DFT results

wurtzite GaN, N–H complex (N_i–H_i), charge +1, C1 symmetry, local vibrational mode: the 6th highest of 7, in a phonon gap
functional: DFT (r2SCAN)
angle between the c axis and the displacement of the defect N atom: 56 degrees

low quartz (SiO2), H–vacancy complex (H_i–V_O), charge -1, C1 symmetry, local vibrational mode: the 2nd highest of 2, in a phonon gap
functional: DFT (r2SCAN)
angle between the c axis and the displacement of the defect H atom: 30 degrees

4H-SiC (No. 186), N–N complex (N_i–N_i), 4H polytype, charge 0, C1 symmetry, local vibrational mode: the highest of 5 found about its light atoms, shared by the defect's N and N
functional: DFT (r2SCAN)
inclination to the crystallographic c axis of the motion of whichever defect N is nearer to its closest C: 73 degrees